Task: estimate the DD-RSH-CAM result for scandium aluminate in P6₃/mmc.
Answer: computed excess of the least direct gap over the band gap by DD-RSH-CAM 0.15 eV